DFT results

AM05 run on Ge5Sb3 (Pm-3m) (remark: doubtful: the cell and its end members may not have kept one structure) finished: ΔH_mix from the R-3m end members Sb and Ge = 27.13 meV atom⁻¹